r2SCAN+rVV10 gives Na2CeSbTe4 (P2/m) a total magnetic moment per atom of 0.12 μB per atom.
r2SCAN gives Cs3TcF7 (P4/mbm) a total magnetic moment per atom of 0.27 μB per atom.